formula; space group; system; functional; remark; formation energy [eV]
Al3 Ga1 In3 P7; Cm; neutral P-site vacancy (site 3 of 7), 42-atom simulation cell, with respect to the elemental phases; DFT (LDA); doubtful: it includes the strain energy of another functional's geometry; 4.0
W2Cr2CN3; P-6m2; neutral C interstitial, 32-atom cell, from the pure elements; AM05; doubtful: it includes the strain energy of another functional's geometry; 3.3
P3 Tc2; C2/m; neutral C interstitial defect, 30-atom host supercell, P-rich regime; r2SCAN+rVV10; doubtful: it includes the strain energy of another functional's geometry; 3.2
Al3B3N5P; Cm; neutral Al-on-B antisite (next to 3 N), 36-atom cell, from the pure elements; DFT (LDA); doubtful: it includes the strain energy of another functional's geometry; -1.9
SbGaTe3; P-1; neutral Ga-on-Te antisite (site 3 of 3), 30-atom cell, from the pure elements; PET-OMAD-S (machine-learned potential); doubtful: it includes the strain energy of another functional's geometry; 0.7
InGa4AsSb4; Cm; neutral Ga vacancy (site 2 of 4), 30-atom cell, from the pure elements; SCAN+rVV10; doubtful: it includes the strain energy of another functional's geometry; 2.1
Ag5 Au5 Ba2; Pmmm; neutral Ba-site vacancy (next to 12 Ag and 6 Au), 24-atom simulation cell, with respect to the elemental phases; hybrid DFT (HSE06); doubtful: it includes the strain energy of another functional's geometry; 2.7
In7GaPAs7; P1; neutral In vacancy (site 2 of 7), 32-atom cell, from the pure elements; DFT (r2SCAN); doubtful; 3.7
CoPtNiSi3; R3m; neutral Pt-on-Ni antisite, 24-atom cell, from the pure elements; DFT (r2SCAN); -; 0.0
ordered PbS0.375Se0.375Te0.25; Pm; neutral F interstitial defect, 32-atom simulation cell, with respect to the elemental phases; hybrid DFT (HSE06); doubtful: it includes the strain energy of another functional's geometry; -1.7
ordered Ba0.5Sr0.5Te; P4/mmm; neutral Te-site vacancy (next to 2 Ba and 4 Sr), 32-atom simulation cell, with respect to the elemental phases; hybrid DFT (HSE06); doubtful: it includes the strain energy of another functional's geometry; 4.4
Hf1 S1 Se3 Ta1; P3m1; neutral Hf-site vacancy, 24-atom simulation cell, with respect to the elemental phases; DFT (r2SCAN); doubtful: it includes the strain energy of another functional's geometry; 7.1
Sr2Mg2Sb3; P-1; neutral Sr vacancy (11-fold site), 28-atom cell, from the pure elements; DFT (PBEsol); -; 4.0
As1 Ir1 Zr1; P31m; neutral As-site vacancy (next to 3 Ir and 6 Zr), 27-atom simulation cell, with respect to the elemental phases; r2SCAN+rVV10; doubtful: it includes the strain energy of another functional's geometry; 2.6
In2Ga4P5Sb; Cm; neutral In vacancy (next to 4 P), 36-atom cell, from the pure elements; PET-OMat-S (machine-learned potential); -; 3.4
C2 N1 Nb1 Ti2; I4mm; neutral Ti-site vacancy (next to 5 C and 1 N), 30-atom simulation cell, with respect to the elemental phases; DFT (PBEsol); -; 6.5